Computed values

[r2SCAN with HSE06 band edges] Ag2InAlO4 (P-3m1), Ag on In's site: no. of unpaired electrons for defect charge +2 = 0.00, no. of unpaired electrons for defect charge +1 = 1, no. of unpaired electrons for defect charge 0 = 2, no. of unpaired electrons for defect charge -1 = 1
[r2SCAN with HSE06 band edges] AlN (P4_2/mnm, no. 136), Ti substitutional on Al (Ti_Al): no. of unpaired electrons for defect charge +1 = 0.00, no. of unpaired electrons for defect charge 0 = 1, no. of unpaired electrons for defect charge -1 = 2
[r2SCAN with HSE06 band edges] VTaO5 (P2_1/c, no. 14), Co substitutional on Ta (Co_Ta), 4e Wyckoff site, (x, y, z) = (0.06, 0.25, 0.36): no. of unpaired electrons for defect charge +3 = 5, no. of unpaired electrons for defect charge -1 = 1, no. of unpaired electrons for defect charge -2 = 0.00, no. of unpaired electrons for defect charge -3 = 3
[r2SCAN with HSE06 band edges] La4SiO8 (Pnma, no. 62), Zr substitutional on La (Zr_La), 4c (0.01, 0.25, 0.01): no. of unpaired electrons for defect charge +1 = 0.00, no. of unpaired electrons for defect charge 0 = 1, no. of unpaired electrons for defect charge -1 = 2, no. of unpaired electrons for defect charge -2 = 1, no. of unpaired electrons for defect charge -3 = 0.00
[r2SCAN with HSE06 band edges] Ga3InN4 (P3m1, no. 156), missing In atom (v_In) (remark: further charges may be stable): no. of unpaired electrons for defect charge +2 = 1, no. of unpaired electrons for defect charge +1 = 0.00, no. of unpaired electrons for defect charge 0 = 1
[r2SCAN+rVV10 with HSE06 band edges] NbCu2KSe4 (Ama2, no. 40), Nb antisite on the Cu site (Nb_Cu), site multiplicity 4, Wyckoff letter b, coordinates 0.25, 0.39, 0.25: no. of unpaired electrons for defect charge +2 = 0.00, no. of unpaired electrons for defect charge +1 = 1, no. of unpaired electrons for defect charge 0 = 0.00, no. of unpaired electrons for defect charge -1 = 1
[r2SCAN+rVV10 with HSE06 band edges] Ba2SiSe4 (P2_1/m, no. 11), N substitutional on Se (N_Se), Wyckoff position 4f (0.01, 0.51, 0.28) (remark: further charges may be stable): no. of unpaired electrons for defect charge 0 = 1, no. of unpaired electrons for defect charge -1 = 0.00
[r2SCAN with HSE06 band edges] scheelite-type YVO4 (I41/a), Si on V's site (remark: further charges may be stable): no. of unpaired electrons for defect charge +1 = 0.00, no. of unpaired electrons for defect charge 0 = 1, no. of unpaired electrons for defect charge -1 = 0.00
[r2SCAN with HSE06 band edges] GaScCu2O4 (P-3m1, no. 164), Ga antisite on the Sc site (Ga_Sc): no. of unpaired electrons for defect charge +1 = 1, no. of unpaired electrons for defect charge 0 = 0.00
[r2SCAN with HSE06 band edges] LiC2O2 (C2/m, no. 12), F substitutional on O (F_O), 4i site at (0.19, 0, 0.13): no. of unpaired electrons for defect charge +1 = 0.00, no. of unpaired electrons for defect charge 0 = 1, no. of unpaired electrons for defect charge -1 = 0.00
[r2SCAN with HSE06 band edges] InZn3CuS5 (P1, no. 1), N substitutional on S (N_S), Wyckoff position 1a (0.37, 0.41, 0.8) (remark: further charges may be stable): no. of unpaired electrons for defect charge 0 = 1, no. of unpaired electrons for defect charge -1 = 0.00
[r2SCAN with HSE06 band edges] Pb2B2O5 (P1), Eu on Pb's site, site 1a at 0.66 0.47 0.66: no. of unpaired electrons for defect charge +1 = 6, no. of unpaired electrons for defect charge 0 = 7, no. of unpaired electrons for defect charge -1 = 8
[r2SCAN with HSE06 band edges] ZrHfO4 (P-1, no. 2), native Zr interstitial (Zr_i) (remark: further charges may be stable): no. of unpaired electrons for defect charge +4 = 0.00, no. of unpaired electrons for defect charge +3 = 1, no. of unpaired electrons for defect charge +2 = 0.00, no. of unpaired electrons for defect charge +1 = 1, no. of unpaired electrons for defect charge 0 = 0.00
[r2SCAN with HSE06 band edges] TlKO2 (R-3m, no. 166), missing Tl atom (v_Tl): no. of unpaired electrons for defect charge +2 = 1, no. of unpaired electrons for defect charge +1 = 0.00, no. of unpaired electrons for defect charge -3 = 0.00
[r2SCAN with HSE06 band edges] Ga2S3 (Imm2, no. 44), Sn substitutional on Ga (Sn_Ga): no. of unpaired electrons for defect charge +1 = 0.00, no. of unpaired electrons for defect charge 0 = 1, no. of unpaired electrons for defect charge -1 = 0.00
[r2SCAN with HSE06 band edges] Zn2GaPN4 (I-4), Zn vacancy, site 2c at 0 0.5 0.25 (remark: further charges may be stable): no. of unpaired electrons for defect charge -1 = 1, no. of unpaired electrons for defect charge -2 = 0.00